## SiO$_{2}$/Si$_{0.75}$Ge$_{0.25}$(110) interface with the Si$_{0.75}$Ge$_{0.25}$ strained to Si, Si dangling bond (backed by three Si, a centre of the Pb family) with added OH near the interface, 1.0 Å into the Si0.75Ge0.25 from interface 1
HISS results
remark: one site in one model; the site was built around H, so may be tight; a lower structure may be missing; its depth differs with its charge; not checked against measurements
ΔE$_{pass}$ vs. O$_{2}$ and H$_{2}$ molecules, Fermi level at the Si$_{0.75}$Ge$_{0.25}$ midgap (exothermic < 0): -4.42 eV
passivation energy using H$_{2}$O, liberating 1/2 H$_{2}$, negative when exothermic, with E$_{F}$ at gap centre of Si$_{0.75}$Ge$_{0.25}$: -1.66 eV

## Si dangling bond (backed by three C) with added OH near the interface of nitrided SiO2 on the polar faces of 4H-SiC, 0.7 Å into the 4H-SiC from interface 1, the Si face, (0001), of 4H-SiC against nitrided SiO2
HSE06 results
remark: one site in one model; the site was built around H, so may be tight; a lower structure may be missing; its depth differs with its charge; not checked against measurements
passivation reaction energy (negative if exothermic) exchanging atoms with O2 molecules and H2 molecules (Fermi level at mid-gap of 4H-SiC): -4.94 eV
passivation energy E$_{pass}$ (H$_{2}$O in, 1/2 H$_{2}$ out, negative = exothermic) at midgap Fermi level of 4H-SiC: -2.32 eV